Calculated properties

Formula	Space group	Method	Remark	Harmonic average of the effective mass of holes over crystal directions [m_e]
YScTa2O8	P2	PBE	doubtful	2.802